First-principles data

- TaRh2Pt6 intermetallic in P4_2/mnm: r²SCAN closest Rh–Pt contact distance 2.69 angstrom, closest Ta–Rh contact distance 2.72 angstrom, closest Ta–Pt contact distance 2.73 angstrom
- Ba2BN2Cl in R-3m: r²SCAN closest B–N contact distance 1.34 angstrom, closest Ba–N contact distance 2.67 angstrom, closest Ba–Cl contact distance 3.36 angstrom
- BaLaO2I in P21/m: r2SCAN+rVV10 closest La–O contact distance 2.22 angstrom, closest Ba–O contact distance 2.53 angstrom, closest La–I contact distance 3.55 angstrom
- CaMnTa2N4 (calcium manganese tantalum nitride) in Cmcm: r²SCAN closest Mn–N contact distance 1.91 angstrom, closest Ta–N contact distance 2.01 angstrom, closest Ca–N contact distance 2.35 angstrom
- C14H15NO4 in P-1: r2SCAN+rVV10 closest H–O contact distance 0.98 angstrom, closest C–H contact distance 1.08 angstrom, closest C–O contact distance 1.22 angstrom, shortest C–C distance 1.37 angstrom, closest C–N contact distance 1.39 angstrom
- NH4AlCl4 in I41/a: r2SCAN+rVV10 closest N–H contact distance 1.02 angstrom, closest Al–Cl contact distance 2.15 angstrom
- MnHfN2 in I41/amd: r²SCAN closest Hf–N contact distance 2.19 angstrom, closest Mn–N contact distance 2.19 angstrom
- Ba2Pd6PtP (barium palladium platinum phosphide) in C2/m: r²SCAN closest Pd–P contact distance 2.30 angstrom, closest Pd–Pt contact distance 2.70 angstrom, closest Ba–Pd contact distance 3.19 angstrom
- MnScPaO6 in P312: r2SCAN+U closest Mn–O contact distance 1.91 angstrom, closest Sc–O contact distance 2.08 angstrom, closest Pa–O contact distance 2.19 angstrom
- AgB12H12 in P-1: r2SCAN+rVV10 closest B–H contact distance 1.18 angstrom, closest Ag–H contact distance 1.85 angstrom
- CsNpPo2 in P63/mmc: r2SCAN+rVV10 closest Np–Po contact distance 3.26 angstrom, closest Cs–Po contact distance 3.85 angstrom
- Na2CuFeO4 in P2/m: r2SCAN+U closest Cu–O contact distance 2.03 angstrom, closest Fe–O contact distance 2.04 angstrom, closest Na–O contact distance 2.33 angstrom
- Pd6Ca2As2P3 in I4/mmm: r²SCAN closest As–P contact distance 2.31 angstrom, closest Pd–P contact distance 2.46 angstrom, closest Ca–P contact distance 3.15 angstrom
- PrCr2Al20 intermetallic in Fd-3m: r²SCAN closest Cr–Al contact distance 2.55 angstrom, shortest Al–Al distance 2.70 angstrom, closest Pr–Al contact distance 3.12 angstrom
- ZrNbCu intermetallic in P4/nmm: r²SCAN shortest Cu–Cu distance 2.67 angstrom, closest Zr–Cu contact distance 2.74 angstrom, shortest Nb–Nb distance 2.80 angstrom
- MgFePdPt intermetallic in F-43m: r²SCAN closest Fe–Pd contact distance 2.68 angstrom, closest Mg–Pd contact distance 2.68 angstrom, closest Mg–Pt contact distance 2.68 angstrom
- Ce3Tl in Pm-3m: r²SCAN shortest Ce–Ce distance 3.47 angstrom, closest Ce–Tl contact distance 3.47 angstrom
- AgN3O4 in Pbca: r²SCAN closest N–O contact distance 1.23 angstrom, shortest N–N distance 1.35 angstrom, closest Ag–N contact distance 2.28 angstrom
- Ag3MnO4 in C2/c: r2SCAN+U closest Mn–O contact distance 1.71 angstrom, closest Ag–O contact distance 2.15 angstrom
- SrFeIrO5 (strontium iron iridium oxide) in P-1: r2SCAN+U closest Fe–O contact distance 1.85 angstrom, closest Ir–O contact distance 1.92 angstrom, closest Sr–O contact distance 2.44 angstrom
- K2NdSmS4 (potassium neodymium samarium sulfide) in P2/m: r2SCAN+rVV10 closest Sm–S contact distance 2.82 angstrom, closest Nd–S contact distance 2.85 angstrom, closest K–S contact distance 3.18 angstrom
- YMg2Al intermetallic in F-43m: r²SCAN shortest Mg–Mg distance 3.07 angstrom, closest Y–Al contact distance 3.07 angstrom
- Pt2NbAl intermetallic in P4/mmm: r²SCAN closest Pt–Al contact distance 2.61 angstrom, shortest Nb–Nb distance 2.87 angstrom
- BaCu5Si2 (barium copper silicide) in Immm: r²SCAN closest Cu–Si contact distance 2.31 angstrom, closest Ba–Si contact distance 3.39 angstrom